| crystal | space group | system | theory | remark | result | measured |
|---|---|---|---|---|---|---|
| intermetallic La3Au3Al4Ga2 | Cm | - | PBEsol | - | average volume per atom 21.8 A^3/atom | - |
| MgLa7 | Fm-3m | neutral La vacancy (next to 10 La and 2 Mg), 32-atom cell | r2SCAN | - | average outward breathing displacement of the defect's nearest neighbours -0.069 Å; maximum host-atom displacement 0.106 Å | - |
| Cu2Ru10Ir15Co9 | P3 | far pair | r2SCAN+rVV10 | doubtful: it includes the strain energy of another functional's geometry | defect pairing energy (negative when pairing is favourable) 0.185 eV | - |
| magnesium cadmium sulfide (MgCd2S3) | P3m1 | - | PBEsol+D3(BJ) | - | calculated largest eigenvalue gap in the neighborhood of the Fermi level 1.566 eV; calculated E_LUMO − E_HOMO 1.566 eV | - |
| Ti3Zr2C2N3 | C2/m | (100) surface, 13.5 Å film | r2SCAN | - | mean NN distance 2.098 Å; slab thickness d between the centres of the outermost atoms 12.31 Å; minimum interatomic distance 1.966 Å | - |
| intermetallic Ba3Au4In2 | C2/m | - | PET-MAD-S 1.6 (machine-learned potential) | - | heat of formation -0.75 eV/atom | - |
| PdSe2 | Pa-3 | Ca substituting for Pd, 1 in 16 | PBEsol | - | substitution energy E_sub -2.02 eV | - |
| zirconium silicide (Zr5Si4) | P6_3/mcm | substitutional arsenic on the silicon site (13-fold site), 1 in 16 | MACE-MPA-0 (machine-learned potential) | - | substitution energy E_sub -0.39 eV | - |
| ZrTiPd2 | P4/mmm | (110) surface, 8.7 Å film | PBEsol | - | DOS within ~0.2 eV of EF 1.105 states/eV per atom | - |
| RhPt2Cu8 | C2/m | neutral Rh-on-Cu antisite (site 4 of 4), 33-atom cell | r2SCAN | - | DOS within ~0.4 eV of EF 0.622 states/eV per atom | - |
| intermetallic TiPdAl(10-10) slab | P6_3/mmc | 3.8 Å film | r2SCAN+SOC | doubtful: it includes the strain energy of another functional's geometry | surface energy σ 2.00 J/m2 | - |
| intermetallic SrCa2Zn2Ga2 | R-3m | neutral antisite zinc on the gallium sublattice, 28-atom cell | r2SCAN | - | average outward breathing displacement of the defect's nearest neighbours 0.011 Å; maximum host-atom displacement 0.079 Å | - |
| titanium ruthenium silicide (TiRu5Si4) | P4/mmm | (110) face, 4.2 Å film | HSE06 | - | DOS within ~0.2 eV of EF 0.378 states/eV per atom | - |
| calcium lanthanum tantalum nitride (Ca2LaTaN4) | Pmn2_1 | substitutional silicon on the nitrogen site (site 3 of 3), 1 in 16 | r2SCANh | - | calculated largest eigenvalue gap in the neighborhood of the Fermi level 1.252 eV; calculated E_LUMO − E_HOMO 1.023 eV; net μ_spin per cell 1 μB; largest atomic spin magnetic moment 0.298 μB | - |
| ordered Hf3Al0.5In0.5P | Amm2 | - | WC | doubtful: it includes the strain energy of another functional's geometry | heat of formation -0.65 eV/atom | - |
| calcium lead telluride (CaPb4Te5) | I4/m | - | HSE06 | - | calculated energy band gap 1.60 eV | - |
| Sc4AgCu | P4/mmm | (110) surface, 9.1 Å film | r2SCAN+D3(BJ) | - | calculated energy band gap 0.00 eV | - |
| intermetallic Cr8Ru | I4/mmm | neutral chromium monovacancy (14-fold site), 27-atom cell | HSE06 | - | DOS within ~0.4 eV of EF 0.551 states/eV per atom | - |
| Al7P3As4 | P1 | Ge substituting for As (site 4 of 4), 1 in 8 | HSE06 | - | calculated largest eigenvalue gap in the neighborhood of the Fermi level 1.359 eV; calculated E_LUMO − E_HOMO 0.000 eV | - |
| Ca2PN3(001) slab | Cmce | 16.8 Å film | TM | doubtful: it includes the strain energy of another functional's geometry | surface energy σ 1.35 J/m2 | - |
| zircon (ZrSiO4) | - | substitutional gold on the zirconium site, 1 in 6 | HSE06 | - | calculated largest eigenvalue gap in the neighborhood of the Fermi level 3.684 eV | undoped ZrSiO4 (body-centred tetragonal, I41/amd): band gap = 6.5 eV (approximate experimental value) |
| LaMn2BSi2 | P4/mmm | neutral lanthanum monovacancy, 24-atom cell | r2SCAN | - | average outward breathing displacement of the defect's nearest neighbours -0.166 Å; maximum host-atom displacement 0.166 Å | - |
| CuCd6InO8 | P-42m | Ga substituting for Cd (site 3 of 3), 1 in 12 | r2SCAN | - | substitution energy E_sub -2.09 eV | - |
| VGeSb | - | (100) film, about 7 Å thick (on the ordered crystal's own axes) | LDA | - | net magnetization 0.24 Bohr magnetons per atom | - |